Computed values

Calculations on Ge5Si (P21) with DFT (r2SCAN) yield a lowest zone-center optical phonon frequency (negative if imaginary) of 64.21 cm^-1.

With DFT (r2SCAN), we obtain for RuTaN2 (No. 25) an electronic density of states near the Fermi level (within about 0.2 eV) of 0.318 states/eV per atom, a Fermi-surface average of v_F of 4.649 10⁵ m/s, a direction-averaged Drude plasma frequency of 4.380 eV and a direction-averaged ρλ of 13.86 10⁻¹⁶ Ω m².